formula; space group; functional; electron band mass [m_0]
monoclinic Mo2S2SeTe; Pm; TASK; 0.71
tetragonal sodium lithium manganese iodide (NaLiMnI4); I-4; HSE06 hybrid DFT; 0.35
orthorhombic yttrium indate; Pnma; MS0; 0.39
orthorhombic AgLiTl2IBrCl2; Pmm2; r2SCAN meta-GGA; 0.69